Calculated properties

Zr6VBi2 (P-62m) by r²SCAN (remark: With all its spins parallel, the crystal lies 16 meV per spin above this order in r2SCAN, which is far less than in the model. So its spins don't follow the model, and none of these values can be relied on) -> mean combined spin moment of each V atom and the polarization it induces 1.35 μ_B
SnV2Nb (#123) by r²SCAN (remark: With all its spins parallel, the crystal lies 58 meV per spin above this order in r2SCAN, which is far more than in the model. So its spins don't follow the model, and none of these values can be relied on) -> mean combined spin moment of each V atom and the polarization it induces 1.28 μ_B
Ni2TlSe2 (#139) by r²SCAN -> mean combined spin moment of each Ni atom and the polarization it induces 0.94 μ_B
FeCoF4 (#30) by r²SCAN+U -> mean combined spin moment of each Co atom and the polarization it induces 3 μ_B, mean combined spin moment of each Fe atom and the polarization it induces 4 μ_B
KNi2(SeO4)2(OH)·H2O (#8) by r²SCAN+U -> mean combined spin moment of each Ni atom and the polarization it induces 2 μ_B
GaRhMnNb (#216) by r²SCAN -> mean combined spin moment of each Mn atom and the polarization it induces 3.25 μ_B
MoBr3 (#193) by r²SCAN+U+rVV10 -> mean combined spin moment of each Mo atom and the polarization it induces 3 μ_B
RuCr6Si (#200) by r²SCAN (remark: With all its spins parallel, the crystal lies 59 meV per spin above this order in r2SCAN, which is far less than in the model. So its spins don't follow the model, and none of these values can be relied on) -> mean combined spin moment of each Cr atom and the polarization it induces 1.82 μ_B
GaCrTa (#74) by r²SCAN (remark: With all its spins parallel, the crystal lies 153 meV per spin above this order in r2SCAN, which is far less than in the model. So its spins don't follow the model, and none of these values can be relied on) -> mean combined spin moment of each Cr atom and the polarization it induces 2.08 μ_B
CrCaLi3N3 (#148) by r²SCAN -> mean combined spin moment of each Cr atom and the polarization it induces 1 μ_B
AgGdBaSe3 (#63) by r²SCAN+rVV10 -> mean combined spin moment of each Gd atom and the polarization it induces 7 μ_B
BiNiPtO6 (P42nm) by r²SCAN+U -> mean combined spin moment of each Ni atom and the polarization it induces 2.6 μ_B, mean combined spin moment of each Pt atom and the polarization it induces 0.40 μ_B
MgNiRhO4 (Imma) by r²SCAN -> mean combined spin moment of each Ni atom and the polarization it induces 1.52 μ_B, mean combined spin moment of each Rh atom and the polarization it induces 0.52 μ_B
AlV2Nb (#123) by r²SCAN (remark: With all its spins parallel, the crystal lies 179 meV per spin above this order in r2SCAN, which is far less than in the model. So its spins don't follow the model, and none of these values can be relied on; may be wrong, to judge by measurements) -> mean combined spin moment of each V atom and the polarization it induces 1.88 μ_B
Fr2NaEuI6 (Fm-3m) by r²SCAN+U -> mean combined spin moment of each Eu atom and the polarization it induces 6.04 μ_B
Cu4CoBr6F (Cm) by r²SCAN -> mean combined spin moment of each Co atom and the polarization it induces 2 μ_B
OsPaK2O6 (#225) by r²SCAN -> mean combined spin moment of each Os atom and the polarization it induces 2.81 μ_B
CrScMgS4 (#74) by r²SCAN -> mean combined spin moment of each Cr atom and the polarization it induces 3 μ_B
Fe2CaGe3 (#63) by r²SCAN -> mean combined spin moment of each Fe atom and the polarization it induces 2.01 μ_B
CrMgLa2O6 (#2) by r²SCAN+U -> mean combined spin moment of each Cr atom and the polarization it induces 2 μ_B
SrCuIrO6 (C2) by r²SCAN -> mean combined spin moment of each Ir atom and the polarization it induces 2 μ_B
TiCs2F5 (#47) by r²SCAN+U -> mean combined spin moment of each Ti atom and the polarization it induces 1 μ_B
Fe4CoZnO8 (#160) by r²SCAN -> mean combined spin moment of each Co atom and the polarization it induces 2.73 μ_B
NaNiH3 (Pm-3m) by r²SCAN (remark: With all its spins parallel, the crystal lies 53 meV per spin above this order in r2SCAN, which is far less than in the model. So its spins don't follow the model, and none of these values can be relied on) -> mean combined spin moment of each Ni atom and the polarization it induces 0.88 μ_B